Simulation summary

a-InGaZnO4 obtained at a quenching rate of 3 K ps⁻¹, Zn atom (neighbours O at 1.88, 1.91, 1.92 and 2.07 Å; nearest metal Zn at 2.89 Å; 2.64 Å from the defect) at an O vacancy (charge +1; the missing O was bonded to 1 In, 1 Ga and 2 Zn; nearest metals In at 1.7 Å, Ga at 2.0 Å, Zn at 2.3 Å, Zn at 2.6 Å and Ga at 3.5 Å)
functional: LAK on r2SCAN geometries
remark: a learned potential made the glass; this form is never the stable one in HSE06
s contribution to the local spin moment in the PAW sphere: -0.002 electrons
on-site p spin magnetisation within the PAW radius: -0.002 electrons
local d spin magnetization in the PAW sphere: 0.006 electrons